r2SCAN predicts that Li2 Na2 Se4 Zr1 (C2/m) has an electron effective mass of 0.53 electron masses.
r2SCAN+rVV10 shifted to the HSE06 gap predicts that Bi2 In1 K2 Li1 (Ibam) has a computed onset above band gap of 0.30 eV, an onset of direct absorption at 10 per μm of 1.64 eV, a direct absorption at 589 nm of 35 per μm and an efficiency of an ideal solar cell 0.5 μm thick by direct absorption of 17.2 %.
r2SCAN gives Mg3 N3 W1 (Cmcm) a bulk modulus of 146 GPa.
r2SCAN gives CsSnF5 (P4/mmm) an electron effective mass of 0.73 electron masses.
r2SCAN predicts that Ag4 In1 Mg1 (C2/m) has a quadrupole coupling size (In) of 42.6 MHz and a highest NQR line (In) of 6.74 MHz.
r2SCAN predicts that Ag3 Mg4 Zn2 (C2/m) has a nearest neighbours (Ag–Zn) of 2.73 Å and a nearest neighbours (Mg–Ag) of 2.79 Å.
r2SCAN predicts that Al2 Hf1 Rh1 (Cmcm) has a states at Fermi level with spin-orbit coupling of 0.45 per eV per atom and a cohesive energy with spin-orbit coupling of 5.42 eV/atom.
r2SCAN predicts that Al1 Mo2 W1 (Ama2) has a nearest neighbours (Mo–Mo) of 2.47 Å, a nearest neighbours (W–Mo) of 2.48 Å and a nearest neighbours (Mo–Al) of 2.76 Å.
r2SCAN+rVV10 gives Ca1 Np2 Rb3 S6 (C2/m) a nearest neighbours (Np–S) of 2.77 Å, a nearest neighbours (Ca–S) of 2.86 Å and a nearest neighbours (Rb–S) of 3.27 Å.
r2SCAN+U predicts that Ac1 Co1 Ir1 O6 (P312) has a distance to the next valence band of its spin of 0.09 eV.
r2SCAN predicts that Al1 Nb1 Pt1 Ti1 (Pmmm) has an electrons per atom (filled shells, Al 3p) of 2.3 and a band centre from the Fermi level (filled shells, Al 3p) of -3.24 eV.
r2SCAN gives Ag1 Li2 P1 S4 (Pmn21) an electrons per atom (filled shells, Ag 4d) of 9.9, a band centre from the valence band top (filled shells, Ag 4d) of -2.57 eV, an electrons per atom (filled shells, P 3p) of 2.8, an electrons per atom (filled shells, S 3p) of 4.8 and a band centre from the valence band top (filled shells, S 3p) of -2.40 eV.